Calculated properties

InTi₃O (Cmcm), v_Ti× defect (14-fold site), 30-atom cell, from the pure elements; HSE (remark: doubtful: it includes the strain energy of another functional's geometry); E_form: 1.9 eV
calcium tungstate (C2/c), Nb_W defect, 1 in 4; r²SCAN; unit-cell edge length a: 7.447 Å; unit cell dimension b: 11.28 Å; c lattice constant: 5.267 Å; mean distance between the dopant and its 4 nearest neighbours: 1.866 Å; relative change in mean atomic volume: -0.377 %